Crystal	Symmetry	Functional	Result
LaHI2	No. 194	optB88-vdW	shear modulus (Hill average) 14.66 GPa; Young's modulus (Hill average) 36.67 GPa; elastic constant C11 68.48 GPa; elastic constant C12 17.73 GPa; elastic constant C13 9.37 GPa
AlRhPdZn	F-43m	PET-OMAD-S (machine-learned potential)	shear modulus (Hill average) 42.53 GPa; Young's modulus (Hill average) 118.0 GPa; elastic constant C11 187.1 GPa; elastic constant C12 166.8 GPa; elastic constant C44 98.54 GPa; Poisson's ratio (Hill average) 0.387
Nb6MoPt	No. 200	PET-OMat-S (machine-learned potential)	shear modulus (Hill average) 60.09 GPa; Young's modulus (Hill average) 163.0 GPa; elastic constant C11 317.7 GPa; elastic constant C12 125.2 GPa; elastic constant C44 43.42 GPa; Poisson's ratio (Hill average) 0.356
B5PAs3Sb	No. 160	GFN1-xTB (tight binding)	shear modulus (Hill average) 117.3 GPa; Young's modulus (Hill average) 279.7 GPa; elastic constant C11 324.2 GPa; elastic constant C12 71.53 GPa; elastic constant C13 57.23 GPa; elastic constant C33 341.7 GPa
ordered Ba0.2Ca0.8Te	No. 12	MACE-MPA-0 (machine-learned potential)	shear modulus (Hill average) 22.25 GPa; Young's modulus (Hill average) 54.76 GPa; Poisson's ratio (Hill average) 0.230; longitudinal speed of sound in a polycrystal 3.790 km/s; transverse speed of sound in a polycrystal 2.243 km/s; elastic Debye temperature 225.9 K
CaTa2O6	No. 123	MACE-MPA-0 (machine-learned potential)	shear modulus (Hill average) 86.15 GPa; Young's modulus (Hill average) 225.3 GPa; elastic constant C11 385.8 GPa; elastic constant C12 69.12 GPa; elastic constant C13 108.8 GPa; elastic constant C33 418.6 GPa
Ca2AgSn	P4/mmm	PET-OMAD-S (machine-learned potential)	shear modulus (Hill average) 20.01 GPa; Young's modulus (Hill average) 51.28 GPa; elastic constant C11 52.08 GPa; elastic constant C12 32.18 GPa; elastic constant C13 30.03 GPa; elastic constant C33 64.37 GPa
ordered Ge0.3Si0.7	No. 160	Tersoff (force field)	shear modulus (Hill average) 54.28 GPa; Young's modulus (Hill average) 135.8 GPa; elastic constant C11 173.2 GPa; elastic constant C12 54.83 GPa; elastic constant C13 44.41 GPa; elastic constant C33 182.3 GPa
ordered Sn0.2Ge0.7Si0.1	No. 8	MACE-MPA-0 (machine-learned potential)	shear modulus (Hill average) 29.96 GPa; Young's modulus (Hill average) 77.54 GPa; Poisson's ratio (Hill average) 0.294; Vickers hardness (empirical estimate) 4.525 GPa; longitudinal speed of sound in a polycrystal 4.476 km/s; transverse speed of sound in a polycrystal 2.418 km/s
Ti2N2O	No. 139	DFT-r2SCAN	shear modulus (Hill average) 46.53 GPa; Young's modulus (Hill average) 128.6 GPa; elastic constant C11 225.1 GPa; elastic constant C12 187.4 GPa; elastic constant C13 136.6 GPa
ZnGa2HfN4	No. 121	PET-OMat-S (machine-learned potential)	shear modulus (Hill average) 65.85 GPa; Young's modulus (Hill average) 172.6 GPa; elastic constant C11 201.9 GPa; elastic constant C12 120.5 GPa; elastic constant C13 124.1 GPa; elastic constant C33 231.2 GPa
Zr2Sn	No. 139	PET-OMat-S (machine-learned potential)	shear modulus (Hill average) 44.89 GPa; Young's modulus (Hill average) 117.0 GPa; elastic constant C11 128.7 GPa; elastic constant C12 103.9 GPa; elastic constant C13 68.29 GPa; elastic constant C33 156.2 GPa
MgIrZn2	No. 119	PET-OMat-S (machine-learned potential)	shear modulus (Hill average) 45.13 GPa; Young's modulus (Hill average) 120.4 GPa; elastic constant C11 147.6 GPa; elastic constant C12 111.3 GPa; elastic constant C13 102.1 GPa; elastic constant C33 159.1 GPa
Cs2Li4Br3Cl3	No. 23	PET-OMAD-S (machine-learned potential)	shear modulus (Hill average) 8.75 GPa; Young's modulus (Hill average) 22.96 GPa; highest zone-centre vibration of the computed cell 381.8 cm⁻¹; energy of mixing from CsLi2Br3 and CsLi2Cl3 in the P-4m2 structure 3.696 meV/atom; Poisson's ratio (Hill average) 0.312; longitudinal speed of sound in a polycrystal 3.108 km/s
KLuO2	No. 194	MACE-MPA-0 (machine-learned potential)	shear modulus (Hill average) 51.04 GPa; Young's modulus (Hill average) 127.9 GPa; elastic constant C11 190.6 GPa; elastic constant C12 54.56 GPa; elastic constant C13 31.28 GPa; elastic constant C33 167.2 GPa
SrLaFe2O6	No. 225	SevenNet-l3i5 (machine-learned potential)	shear modulus (Hill average) 56.93 GPa; Young's modulus (Hill average) 144.8 GPa; highest zone-centre vibration of the computed cell 512.9 cm⁻¹; Poisson's ratio (Hill average) 0.272; longitudinal speed of sound in a polycrystal 5.510 km/s; transverse speed of sound in a polycrystal 3.085 km/s
Rb2Mg3SiAs4	No. 21	PET-OMat-S (machine-learned potential)	shear modulus (Hill average) 14.13 GPa; Young's modulus (Hill average) 34.96 GPa; Poisson's ratio (Hill average) 0.237; longitudinal speed of sound in a polycrystal 3.471 km/s; transverse speed of sound in a polycrystal 2.039 km/s; elastic Debye temperature 221.8 K
AlNbO4	P21212	PET-OMAD-S (machine-learned potential)	shear modulus (Hill average) 100.5 GPa; Young's modulus (Hill average) 259.1 GPa; Poisson's ratio (Hill average) 0.289; longitudinal speed of sound in a polycrystal 8.229 km/s; transverse speed of sound in a polycrystal 4.479 km/s; elastic Debye temperature 686.8 K
SrAg2S2	No. 139	PET-OMAD-S+D3(BJ) (machine-learned potential)	shear modulus (Hill average) 28.06 GPa; Young's modulus (Hill average) 74.93 GPa; elastic constant C11 115.8 GPa; elastic constant C12 67.62 GPa; elastic constant C13 49.70 GPa; elastic constant C33 117.9 GPa
ordered HfSnSe1.5S2.5	No. 8	rVV10	shear modulus (Hill average) 19.17 GPa; Young's modulus (Hill average) 48.71 GPa; highest zone-centre vibration of the computed cell 306.2 cm⁻¹; energy of mixing from HfSnS4 and HfSnSe4 in the P3m1 structure -6.829 meV/atom; Poisson's ratio (Hill average) 0.271
BaFe2C2	I4/mmm	MACE-MPA-0 (machine-learned potential)	shear modulus (Hill average) 54.51 GPa; Young's modulus (Hill average) 141.1 GPa; elastic constant C11 251.6 GPa; elastic constant C12 65.86 GPa; elastic constant C13 47.53 GPa; elastic constant C33 207.9 GPa
AgInSnTe3Se	No. 1	DFT-PBEsol	shear modulus (Hill average) 14.52 GPa; Young's modulus (Hill average) 37.15 GPa; highest zone-centre vibration of the computed cell 206.7 cm⁻¹; energy of mixing from AgInSnTe4 and AgInSnSe4 in the I-4 structure 4.674 meV/atom; Poisson's ratio (Hill average) 0.279; longitudinal speed of sound in a polycrystal 2.807 km/s
HgCdSSe	R3m	DFT (LDA)	shear modulus (Hill average) 16.27 GPa; Young's modulus (Hill average) 44.78 GPa; elastic constant C11 88.46 GPa; elastic constant C12 49.52 GPa; elastic constant C13 43.21 GPa; elastic constant C33 92.74 GPa
Al8AsN7	No. 216	PET-OMat-S (machine-learned potential)	shear modulus (Hill average) 93.98 GPa; Young's modulus (Hill average) 235.8 GPa; elastic constant C11 238.0 GPa; elastic constant C12 121.4 GPa; elastic constant C44 129.5 GPa; highest zone-centre vibration of the computed cell 656.6 cm⁻¹
PbSiGe4	No. 9	PET-OMat-S (machine-learned potential)	shear modulus (Hill average) 33.48 GPa; Young's modulus (Hill average) 82.58 GPa; highest zone-centre vibration of the computed cell 354.7 cm⁻¹; energy of mixing from PbGe2 and SiGe2 in the Imm2 structure 20.22 meV/atom; Poisson's ratio (Hill average) 0.233; longitudinal speed of sound in a polycrystal 4.138 km/s
MgAg2GeS4	No. 111	PET-OMat-S (machine-learned potential)	shear modulus (Hill average) 18.23 GPa; Young's modulus (Hill average) 49.19 GPa; elastic constant C11 68.86 GPa; elastic constant C12 47.04 GPa; elastic constant C13 45.77 GPa; elastic constant C33 73.84 GPa
CdPb2S3	No. 71	MACE-MPA-0 (machine-learned potential)	shear modulus (Hill average) 16.30 GPa; Young's modulus (Hill average) 44.29 GPa; Poisson's ratio (Hill average) 0.359; longitudinal speed of sound in a polycrystal 3.276 km/s; transverse speed of sound in a polycrystal 1.536 km/s; elastic Debye temperature 176.2 K
In2SnTe3S2	No. 1	PET-OMAD-S (machine-learned potential)	shear modulus (Hill average) 7.38 GPa; Young's modulus (Hill average) 19.41 GPa; highest zone-centre vibration of the computed cell 312.5 cm⁻¹; Poisson's ratio (Hill average) 0.315; longitudinal speed of sound in a polycrystal 2.433 km/s; transverse speed of sound in a polycrystal 1.264 km/s
MnHfCl6	R-3	DFT-PBEsol	shear modulus (Hill average) 19.09 GPa; Young's modulus (Hill average) 44.58 GPa; elastic constant C11 40.71 GPa; elastic constant C12 2.64 GPa; elastic constant C13 16.27 GPa; elastic constant C33 60.78 GPa
YAgAl	No. 189	SevenNet-0 (machine-learned potential)	shear modulus (Hill average) 17.43 GPa; Young's modulus (Hill average) 48.40 GPa; elastic constant C11 93.12 GPa; elastic constant C12 56.17 GPa; elastic constant C13 64.20 GPa; elastic constant C33 96.12 GPa
CdPbBr6	R-3	BEEF-vdW	shear modulus (Hill average) 7.71 GPa; Young's modulus (Hill average) 19.98 GPa; elastic constant C11 23.65 GPa; elastic constant C12 9.04 GPa; elastic constant C13 12.86 GPa
BeTlAlSe4	I-4	PET-OMAD-S (machine-learned potential)	shear modulus (Hill average) 23.15 GPa; Young's modulus (Hill average) 58.62 GPa; elastic constant C11 60.46 GPa; elastic constant C12 28.75 GPa; elastic constant C13 34.31 GPa; elastic constant C33 60.82 GPa